Simulation summary

r2SCAN run on tetragonal Ag₃Ti₂ (I4/mmm, tetragonal) finished: density of states within about 0.4 eV of the Fermi energy = 0.656 states/eV per atom, spin polarisation in the vicinity of the Fermi level = 9.79 %, maximum spin magnetic moment on a single atom = 0.902 Bohr magnetons
r2SCAN run on IrNiSi (P4/nmm), neutral Si-on-Ni antisite, 24-atom cell finished: density of states within about 0.4 eV of the Fermi energy = 0.573 states/eV per atom